DFT results

IrRhGa8Al2 (I422)
functional: PET-OMat-S (machine-learned potential)
V/N: 17.0 A^3/atom